Computed values

We ran LAK on N substituting for O in RuO2 (P42/mnm) (1 in 16) (remark: doubtful: it includes the strain energy of another functional's geometry) and found that its substitution energy is 2.83 eV.